Computed values

CCSD(T)//ωB97X-D3(BJ) gives the gas-phase dissociative electron attachment e⁻ + BMe3(SMe2) → BMe2(SMe2)⁻ (as loosely held pieces) + CH3 (remark: not checked against measurements) a thermochemical threshold E_th(0 K) of 2.65 eV.
r2SCAN on HSE06 geometries predicts that a nearest-neighbor Si_{Hf}–W_{Hf} pair in baddeleyite-type hafnium oxide (-1 charge state, S = 1/2, symmetry close to C1) (remark: may be spin-contaminated) has a total spin population on the Hf atoms of 0.04 electrons, a total spin population on the O atoms of 0.11 electrons, a total spin population on the Si atoms of -0.60 electrons and a total spin population on the W atoms of 1.46 electrons.
PBE0-D3(BJ)/SMD//B3LYP-D4 with no outer waters predicts that the half-reaction [TiF(OH)3(H2O)2](aq) + H⁺(aq) + e⁻ ⇌ [TiF(OH)2(H2O)3](aq) (remark: the same calculation in ωB97M-V/SMD missed its lab check; the method's mean absolute error on like measurements is 0.38 V) has a standard electrode potential vs SHE of -0.45 V.
rev-vdW-DF2 predicts that the band of the O-H stretch of hydrogen-bonded OH bonded to Si (the lower in wavenumber of 2 such; one mode per cell) at the reacting site before the step O-H* + O-Hf(OH)3* → (O)2Hf(OH)2* + H2O (earlier: HfCl4 binds at O-H and loses Cl as HCl, then H2O replaces the grafted group's Cl with OH, releasing HCl (three times)) on amorphous SiO2 surface with 4.1 OH groups per nm² (computational cell 1.5 nm² in area) (remark: one small patch, and a learned potential made the glass) has an average length of the stretching bonds of 1.008 Å.
r2SCAN+rVV10 predicts that monoclinic (P21/c) HfO2 with Ti on 6.25% of the cation sites (clamped to the polar phase's (001) plane at +2% biaxial strain, in its own lowest orientation, one quasi-random Hf30Ti2O64 cell) has a mean bond length around Ti of 1.999 Å.
TASK on r2SCAN geometries predicts that rhombohedral InGaZnO4 (R3m) with Ce substituting for 11.1% of the In (1.4×10²¹ dopants per cm³) (crystal with separate Ga and Zn layers, neutral dopants in a periodic supercell, undoped r2SCAN lattice parameters, without SOC) (remark: the same calculation in HSE06 missed its lab check; dopant states pin the Fermi level, so the carrier count is an estimate) has a c-axis optical effective mass of the undoped host at the same electron density in the rigid-band approximation of 0.366 m0 and an optical mass tensor component normal to c for undoped host bands rigidly filled to the same electron density of 0.357 m0.
r²SCAN predicts that an O vacancy with one H 2.1 Å away (charge 0; as H on metal; the missing O was bonded to 3 Ga; the metals nearest to the vacant site are Ga at 1.7 Å, Ga at 2.2 Å, Ga at 2.4 Å, Ga at 3.2 Å and Ga at 3.4 Å) in amorphous In-Ga oxide (In:Ga = 1:5) (remark: not checked against measurements; a learned potential made the glass; this form is never the stable one in HSE06) has an RMS field spread σ_B of the whole In, Ga and H EPR hyperfine pattern about its center of gravity of 155.7 mT, a standard deviation of the complete electron paramagnetic resonance line shape from hyperfine coupling to all indium, gallium and hydrogen nuclei but the single largest contributor of 5.4 mT and a spin participation ratio (as a fraction of a cell of about 180 atoms) of 0.018.
r2SCAN+rVV10 predicts that the etch step SF4(g) → 2 F (each on 1 In) + SF2 (on 1 P) (SF4 breaking its S-F bond) on adsorbate-free InP(110) (periodic surface cell, 1.47 nm² in area) (remark: the saddle may be that of another motion) has a fluorine-sulfur distance in the transition-state geometry, for the bond that breaks of 2.15 Å and a lower bound on the magnitude of the transition-state imaginary frequency of 82 cm^-1.
PBEsol gives Y at the Σ19 (116)[1-10] STGB in bcc Mo (one impurity atom per 0.61 nm²) (remark: only its sign in r2SCAN was checked against measurements) a Rice-Wang change in work of separation per solute atom, solute at its most stable site on either fracture surface (negative if embrittling) of -0.87 eV.
ωB97M-V//r2SCAN+rVV10 predicts that SiH2Cl2 adsorbed on fluorinated α-Al2O3(0001) with 5.1 terminal F and 5.1 bridging F per nm² (molecular adsorption, coverage 0.73 nm⁻²) (remark: not checked against measurements; at best metastable, as a reacted form is lower in r2SCAN+rVV10) has an E_slab+ads − E_slab − E_ads,free of -0.52 eV.
RPBE//r2SCAN+rVV10 predicts that the reaction GaCl3(g) → GaCl2* + Cl* (dissociative adsorption) at two atoms of one trimer (bare As and bare As) on clean GaAs (111)B substrate with the (2×2) surface structure (slab model with a 1.66 nm² lateral cell) (remark: r2SCAN+rVV10 missed its lab check on barriers) has an E_a from the adsorbed state of 1.19 eV, an energy of the transition state above the separated reactants of 1.22 eV and a reverse barrier height E_b,rev of 0.69 eV.
DD-PBE0 on HSE06 geometries gives the As_{Ga} defect in zinc-blende gallium phosphide (charge -1, spin 1/2, about C3v symmetry, nucleus: As with 3 P at 2.40 to 2.42 Å, part of the defect and with the most spin) (remark: a mean over unlike nuclei or directions; the isotropic part lacks core polarization) a ⁷⁵As isotropic hyperfine coupling constant a_iso of 1429 MHz and an axial component T of the As-75 hyperfine tensor (A∥ = a_iso + 2T) of 105 MHz.
HSE06 gives the Al_{Ge} defect in triclinic Ge4 S1 Se3 [P-1] (ordered alloy, 2i site coordinated by 1 S and 2 Se, mean distance 2.53 Å) (remark: a charge may not be stable; not checked against measurements) a zero-phonon line (ZPL) for hole capture at q = -1 of 0.73 eV, a Franck–Condon relaxation energy on hole trapping by the -1 charge state of 0.45 eV, an average phonon energy for hole capture in charge state -1 of 16 meV, a lower bound on the Huang–Rhys factor S for hole capture in charge state -1 of 28.5 and a classical NMP hole-capture barrier (initial charge state -1) of 0.04 eV.
PBEsol predicts that the band of the bend of GeH bonded to three Si (2 modes per cell) at the reacting site after the step NH3(g) → NH2* + H* (at neighbouring atoms of two dimers in one row (bare Ge and bare Ge)) on clean, 2×1-reconstructed (001) face of silicon (computational cell 2.4 nm² in area) (remark: the product may have lower forms) has an intensity-weighted average harmonic wavenumber of 528 cm^-1.
rev-vdW-DF2 gives the reaction Hf(N(CH3)2)2(NH3)* → Hf(HN(CH3)2)(N(CH3)2)(NH2)* on Hf/N-terminated HfN(100) (remark: this method puts whole depositions too far uphill) a ΔE of reaction with adsorbates at infinite separation of -0.02 eV.
RPBE at r2SCAN's lattice gives the Al_{Ga} defect in monoclinic gallium oxide (charge 0, at a 6-fold site of Ga, Cs symmetry, atom: the defect's Al, with 6 O as neighbours) an Einstein wavenumber ν̃_E in the stiffest direction with the remaining atoms held fixed of 437 cm^-1.
r²SCAN predicts that Mg solute at the Σ9 (114)[1-10] STGB in fcc Rh (sitting substitutionally on Rh positions, solute excess counted as 0.82 solute atoms per nm²) has a minimum Mg-Rh distance of 2.71 Å, a Bader charge on the magnesium solute of 1.62 e and an additional expansion perpendicular to the boundary plane vs. the clean boundary of 0.02 Å.
DD-PBE0 on HSE06 geometries gives a nearest-neighbor Sn_{In}–Zn_{In} pair in bixbyite indium oxide (charge +1, spin 1/2, on the In site with 6 O at a mean 2.19 Å and the In site with 6 O at a mean 2.19 Å, about C1 symmetry, nucleus: In with 6 O at 2.15 to 2.27 Å, 2.27 Å from the atom with the most spin) (remark: a lower, rearranged state exists; the isotropic part lacks core polarization) an isotropic part of the ¹¹⁵In hyperfine interaction of -56.5 MHz and an anisotropic ¹¹⁵In hyperfine interaction constant b (A∥ = a + 2b) of -1.84 MHz.
HSE06 predicts that O interstitial (O_i) near the interface, m-HfO2(001) on a-SiO2 (6.3 Å into the monoclinic HfO2 from interface 1, bonded to 3 Hf + 1 O at charge +2, bonded to 3 Hf at charge -2) (remark: one site in one model; the defect moves or rebonds away from this site; its depth differs with its charge; this method missed its lab check) has an effective correlation energy U_eff at charge state -1 of -0.63 eV.
BEEF-vdW on rev-vdW-DF2 geometries gives an ordered monolayer of the amine C12H27N (R-NH2 → RNH2*, R = dodecyl) on bare AlN(10-10) (4.32 molecules per nm², 2 per cell) (remark: not checked against measurements; protons moved, so the layer isn't quite the equation's product) a reaction energy per molecule relative to the uncoated surface and gas-phase molecules (negative = favorable) of -2.86 eV.
HSE06 gives O_i close to the Ge(001)–HfO2 boundary (0.5 Å into the Ge from interface 1, the upper (001) face of Ge against HfO2, bonded to 2 Ge at charge +2, bonded to 1 Ge + 1 Hf at charge -2) (remark: one site in one model; one charge is only metastable; includes a wider rearrangement of the stack; not converged with the cell's size; this method missed its lab check) an E(+1/0) − E_V, with E_V of amorphous HfO2 of 1.85 eV and an energy from the +1/0 transition level up to the amorphous HfO2 CBM of 3.70 eV.
RPBE//rev-vdW-DF2 predicts that adsorbed atomic Cl on Si-terminated TaSi2(10-12) precovered with CH3 at 7.9 × 10¹⁴ cm⁻² (slab area 1.53 × 10⁻¹⁴ cm² per cell) (remark: the same calculation in rev-vdW-DF2 missed its lab check on clean surfaces; the surface itself rearranges; the layer has a lower arrangement that the search missed) has a chemisorption or physisorption energy (negative if bound) of -2.90 eV and a change in adsorption energy relative to the clean surface (positive = weaker binding) of 0.21 eV.
rev-vdW-DF2 predicts that the elementary step CH3NH2* + * → CH3NH* + H* on Ni2Al3(10-11) with Al termination has a d_TS(N-H), breaking bond of 1.51 Å, a ν_imag of the transition state (magnitude, slab frozen) of 1215 cm^-1, a q_Bader(ads) at the TS of -0.90 e and a ΔZPE‡ (forward) of -0.24 eV.
PBEsol on HSE06 geometries predicts that a nearest-neighbor Al_{Zr}–Vac_{O} pair in monoclinic zirconia (charge 0, spin 1/2, on the O site with 3 Zr at a mean 2.09 Å, about C1 symmetry, nucleus: O with 4 Zr at 2.16 to 2.28 Å, 2.23 Å from the atom with the most spin) has an isotropic part of the ¹⁷O hyperfine tensor of -6.35 MHz, an A_dip(¹⁷O) (A∥ = A_iso + 2A_dip) of -1.48 MHz, a quadrupolar coupling constant χ of oxygen-17 of -0.51 MHz and an atomic spin population (Voronoi partitioning) of 0.011 electrons.